We ran rev-vdW-DF2 on 2-atom Pt cluster on CH3-covered Si(111) with full coverage of one CH3 on each top-layer Si atom (most stable configuration found, no reaction with the surface) (remark: the same calculation in r2SCAN+rVV10 missed its lab check; includes a reaction with the surface; rests on an intact structure that is metastable against reacting with the surface) and found that its Eb/n relative to isolated adatoms (positive = attractive) is -1.65 eV and its dissociation energy for loss of one atom as an isolated adatom is -3.30 eV.
When Al4 cluster adsorbed on clean GaN(10-10) (most stable configuration found, no reaction with the surface) is calculated with r2SCAN+rVV10 (remark: this method missed its lab check; the program warned about an electronic state), the Eb/n relative to isolated adatoms (positive = attractive) is 0.59 eV, the dissociation energy for loss of one atom as an isolated adatom is 1.09 eV, the per-atom energy with the bulk metal as zero is 0.06 eV, the binding energy per atom relative to free atoms (positive = bound) is 3.68 eV and the energy to split into supported clusters of 2 and 2 atoms is 1.12 eV.
When Ti_4 cluster on the clean distorted cubic TaN(100) surface (most stable configuration found, no reaction with the surface) is calculated with RPBE (remark: the same calculation in r2SCAN+rVV10 missed its lab check; rests on an intact structure that is metastable against reacting with the surface; a soft, vacancy-free slab, unlike the real crystal), the Eb/n relative to isolated adatoms (positive = attractive) is 1.03 eV, the dissociation energy for loss of one atom as an isolated adatom is 2.00 eV, the per-atom energy with the bulk metal as zero is 0.60 eV, the binding energy per atom relative to free atoms (positive = bound) is 4.22 eV and the energy to split into supported clusters of 2 and 2 atoms is 1.90 eV.
We ran DFT-PBEsol on an adsorbed copper cluster of 4 atoms on clean α-Al2O3(0001) (most stable configuration found, no reaction with the surface) (remark: the same calculation in r2SCAN+rVV10 missed its lab check; the flat form isn't level) and found that its Eb/n relative to isolated adatoms (positive = attractive) is 1.41 eV, its dissociation energy for loss of one atom as an isolated adatom is 2.08 eV, its per-atom energy with the bulk metal as zero is 1.47 eV, its binding energy per atom relative to free atoms (positive = bound) is 2.61 eV and its energy to split into supported clusters of 2 and 2 atoms is 1.10 eV.